[HSE06 hybrid DFT] rhombohedral neodymium osmium oxide (Nd6OsO12) (space group R-3) (remark: 4f levels left out): theoretical bandgap energy = 1.44 eV
[HSE06+D3] rhombohedral CdInAsS (space group R3m): theoretical bandgap energy = 1.00 eV
[HSE06 hybrid DFT] NASICON-type calcium titanium phosphate: theoretical bandgap energy = 4.64 eV
[r²SCANh] monoclinic PbHf7(CN2)16 (space group C2): theoretical bandgap energy = 2.38 eV
[an optimally tuned hybrid with spin-orbit coupling] tetragonal silver gallium telluride (space group I-42d): theoretical bandgap energy = 1.15 eV; vs experiment: band gap = 1.35 eV (chalcopyrite)
[HSE06 hybrid DFT] trigonal LiSbTeO6 (space group P-31c): theoretical bandgap energy = 4.33 eV
[r2SCAN meta-GGA] rhombohedral calcium nickel boride (Ca3Ni7B2) (space group R-3m): theoretical bandgap energy = 0.00 eV
[DD-r²SCANH with spin-orbit coupling] monoclinic mercury zinc selenide (HgZn2Se3) (space group Cc): theoretical bandgap energy = 1.48 eV
[HSE06 hybrid DFT] monoclinic Cu2Al2TeS3 (space group C2): theoretical bandgap energy = 2.39 eV
[HSEsol] orthorhombic barium tungsten oxide (BaW2O6) (space group Cmcm): theoretical bandgap energy = 0.00 eV
[HSE06 hybrid DFT] triclinic Bi8In4Nb3TcO28 (space group P1): theoretical bandgap energy = 2.20 eV
[HSE06 hybrid DFT] orthorhombic scandium rhodium molybdenum oxide (Sc15RhMo8O48) (space group Fmm2): theoretical bandgap energy = 2.38 eV
[r2SCAN meta-GGA] tetragonal bismuth aluminum sulfide (BiAl2S4) (space group P4/nnc): theoretical bandgap energy = 2.97 eV
[HSE06 hybrid DFT] triclinic magnesium titanium nitride (Mg4TiN4) (space group P-1): theoretical bandgap energy = 2.78 eV
[GW (G0W0@r²SCAN)] monoclinic NdSb3Se6 (space group P2_1/m), start: r²SCAN (remark: 4f levels left out): theoretical bandgap energy = 1.22 eV
[an optimally tuned hybrid with spin-orbit coupling] orthorhombic cesium lanthanum cadmium sulfide (CsLaCdS3) (space group Cmcm): theoretical bandgap energy = 4.37 eV